First-principles data

When Fr₂O₁₂Te₃Zr (space group R-3m) is calculated with r²SCAN, the m_n* parallel to the (001) plane is 0.50 m_e and the electron effective mass along c is 0.46 m_e.
We ran r2SCAN+rVV10 on BrIZn (space group Ima2) and found that its electron mass parallel to the a-axis is 0.47 m_e, its electron m* (∥ b) is 0.66 m_e and its electron effective mass along c is 0.78 m_e.
We ran r2SCAN+U on CaCrF₆In₂ (space group Pmmn) and found that its electron m* (∥ b) is 0.52 m_e, its electron mass parallel to the a-axis is 0.65 m_e and its electron effective mass along c is 0.68 m_e.
We ran r2SCAN+rVV10 on C₂₀H₂₀CoN₆O₁₀ (space group P-1) and found that its electron effective mass at 17° from the normal to the bc plane is 4.1 m_e and its conduction-band effective mass at 17° to the b direction is 12 m_e.
We ran r2SCAN+rVV10 on C₅H₆N₂OSe (space group P2₁/c) and found that its electron m* (∥ b) is 3.0 m_e, its electron mass 14° off the a-axis is 3.0 m_e and its electron m* at 14° relative to the a–b plane normal is 6.0 m_e.
When Sr2(OH)2ICl (space group P3m1) is calculated with r²SCAN, the m_n* parallel to the (001) plane is 0.46 m_e and the electron effective mass along c is 0.38 m_e.
We ran r2SCAN+rVV10 on Cs2VTeSe2 (space group C2/m) and found that its electron m* at 22° relative to the a–b plane normal is 2.0 m_e, its [10−1]-direction electron mass is 4.5 m_e and its electron m* (∥ b) is 9.4 m_e.
We ran r2SCAN+rVV10 on GeMn₂Se₄ (space group I-4) and found that its m_n* parallel to the (001) plane is 0.74 m_e and its electron effective mass along c is 1.5 m_e.
We ran r2SCAN+rVV10 on C₃H₅N₉O₃ (space group P2₁) and found that its electron m* (∥ b) is 3.1 m_e.
When C11H12ClN (space group P21) is calculated with r2SCAN+rVV10, the electron mass parallel to the a-axis is 1.7 m_e.
We ran r2SCAN+U+rVV10 on F₃MoO (space group Cm) and found that its electron mass 2° off the [10−1] direction is 2.5 m_e and its electron m* (∥ b) is 25 m_e.
When Rb2MnBr4 (space group P21/m) is calculated with r2SCAN+U+rVV10, the electron mass 6° off the [101] direction is 0.43 m_e and the electron effective mass perpendicular to that direction is 0.44 m_e.